| Formula | Symmetry | System | Theory | Remark | Result |
|---|---|---|---|---|---|
| SrTi2Nb2O6 | P4/mmm | (001) surface | r2SCAN meta-GGA | - | workfunction 2.3 eV |
| AsIO5 | Cc, No. 9 | - | HSE06 hybrid DFT | - | computed lowest direct bandgap 3.95 eV; mass density 4.26 g/cm³; decomposition energy ΔE_d (compound minus competing phases) 38 meV per atom |
| TiTa2Mo | Immm | - | r2SCAN+rVV10 | - | width of the photon-energy interval showing hyperbolic behaviour 0.00 eV; metric chroma (C*) 5; lightness in CIE L*a*b* colour space 77; color coordinate a* 5; b* color value (+ yellow, − blue) 2; minimum ħω_p over polarizations 4.89 eV |
| Li2GeO3 | C2/c, No. 15 | - | Boltzmann equation in r2SCAN | - | r2SCAN BTE coherent share of κ_lat at 300 K 12.63 %; anisotropy factor κ_lat(max)/κ_lat(min) at T = 300 K from the BTE with the r2SCAN meta-GGA 1.68; minimum principal component of κ_ph(300 K) from the BTE at the r²SCAN level 4.38 W/(m K); average phonon broadening relative to mode frequency at 300 K from the BTE with the r2SCAN functional 3.11 %; mean phonon thermal conductivity at 300 K calculated with the r2SCAN functional 6.29 W/(m K) |
| K2Cd2Ge2O7 | C222_1, No. 20 | - | PBE0 | - | computed lowest direct bandgap 4.71 eV; computed band gap with SOC 4.61 eV; mass density 4.29 g/cm³; decomposition energy ΔE_d (compound minus competing phases) 0 meV per atom |
| Ga2GeTe | I-42d, No. 122 | - | phonons at Γ and the response to a field (r2SCAN) | - | DC dielectric constant specified in the AMSET settings 16.5; effective polar phonon frequency in energy units 22 meV |
| Th3Ni3Sn4 | I-43d | - | r2SCAN meta-GGA | - | elastic shear modulus 35 GPa; E-modulus 95 GPa |
| Er3GaTe2 | Immm, No. 71 | - | r2SCAN+rVV10 | 4f levels left out | computed band gap E_g 0.0 eV |